Simulation summary

Bi<sub>2</sub>Mg<sub>2</sub>AsP (C2) by TPSS (remark: doubtful: the cell and its end members may not have kept one structure) => energy of mixing from Mg2AsP3 and Mg2Bi3As in the C2 structure 16.05 meV/atom